* Nb3Mo3Al2C4 (P3m1): MS1 density of states within about 0.4 eV of the Fermi level 0.542 states/eV per atom
* Ta10NiIr (P-1): GGA-PBEsol density of states within about 0.4 eV of the Fermi level 0.745 states/eV per atom, shear modulus (Hill average) 80.27 GPa, Young's modulus (Hill average) 215.3 GPa, highest zone-centre vibration of the computed cell 194.6 cm⁻¹, Poisson's ratio (Hill average) 0.341, longitudinal speed of sound in a polycrystal 4.421 km/s
* MgMnPt2 (Pmmm), at 3 GPa: HSE06 hybrid DFT density of states within about 0.4 eV of the Fermi level 0.210 states/eV per atom, largest spin moment on one atom 4.406 μB
* CaAuSb (Amm2): HSE06 hybrid DFT density of states within about 0.4 eV of the Fermi level 0.216 states/eV per atom
* LaCd (R-3m): DFT-LDA density of states within about 0.4 eV of the Fermi level 1.063 states/eV per atom
* Si3Ge2C (Imm2): HSE06 hybrid DFT density of states within about 0.4 eV of the Fermi level 0.040 states/eV per atom, energy of mixing from Si5C and Ge5C in the Imm2 structure -40.80 meV/atom
* Pd7PtB4 (Cm): GGA-PBEsol density of states within about 0.4 eV of the Fermi level 0.269 states/eV per atom, shear modulus (Hill average) 48.77 GPa, Young's modulus (Hill average) 135.6 GPa, highest zone-centre vibration of the computed cell 680.8 cm⁻¹, energy of mixing from Pd2B and Pt2B in the Pnnm structure -9.933 meV/atom, Poisson's ratio (Hill average) 0.390
* Co4NiPtGa6 (I4/mmm), at 5 GPa: r²SCAN+SOC density of states within about 0.4 eV of the Fermi level 0.365 states/eV per atom
* ordered PtS0.6SeTe0.4 (P3m1), -3% biaxial strain in the (0001) plane: r²SCAN+rVV10 density of states within about 0.4 eV of the Fermi level 0.212 states/eV per atom
* ordered Ru3Zn2Si0.5Ge0.5 (C2/m): optB88-vdW density of states within about 0.4 eV of the Fermi level 0.979 states/eV per atom
* BaSrAu2Sn (C2): rev-vdW-DF2 density of states within about 0.4 eV of the Fermi level 0.401 states/eV per atom
* ZrTi2ZnIn2 (I4/mmm): r2SCAN meta-GGA density of states within about 0.4 eV of the Fermi level 0.805 states/eV per atom
* DyPtSb (F-43m): GGA-PBEsol density of states within about 0.4 eV of the Fermi level 1.980 states/eV per atom, spin polarisation near the Fermi level -90.70 %, largest spin moment on one atom 4.802 μB
* TaNiGe (Pnma): HSE06 hybrid DFT density of states within about 0.4 eV of the Fermi level 0.356 states/eV per atom
* Ta2VPd9 (P-3m1): HSE06 hybrid DFT density of states within about 0.4 eV of the Fermi level 0.531 states/eV per atom, spin polarisation near the Fermi level 35.23 %, largest spin moment on one atom 2.616 μB, energy of mixing from VPd3 and TaPd3 in the Pm-3m structure -124.7 meV/atom
* Sc2Au2CuAg (I4/mmm): r²SCAN+SOC density of states within about 0.4 eV of the Fermi level 0.335 states/eV per atom, energy of mixing from ScAuAg and ScAuCu in the P4/mmm structure 13.60 meV/atom